Simulation summary

Compound	System	Functional	Remark	¹¹⁵In nuclear quadrupole coupling constant (C_Q) [MHz]	Asymmetry parameter η of the electric field gradient tensor
InGaZnO4 (amorphous, low density, 5.53 g/cm³)	In atom (bonded to 6 O; 3.98 Å from the defect) at interstitial H (charge -1; as H on metal; nearest metals Zn at 1.6 Å, Zn at 1.7 Å, Zn at 2.9 Å, Zn at 3.1 Å and In at 3.3 Å)	r2SCAN	such values missed their lab check, which had only other elements; a learned potential made the glass; usually not the lowest form at this charge	-289	0.08